Calculated properties

Within DFT-PBEsol, the ScHf$_2$Ni$_9$(02$\bar{2}$1) surface (R$\bar{3}$m, no. 166) (no spin) is found to have a vacuum work function of 4.43 eV.
Within r2SCAN+rVV10, the Li$_4$Pm$_2$TlIn(110) surface (P4/mmm, no. 123) is found to have a vacuum work function of 3.06 eV.
the Co$_5$Al$_4$Si(001) surface (P4/mmm, no. 123) was studied in DFT (r2SCAN), where its vacuum work function equals 4.71 eV.
Within DFT (r2SCAN), the Ni$_2$VGa(111) surface (Fm$\bar{3}$m, no. 225) (no spin) is found to have a vacuum work function of 4.83 eV.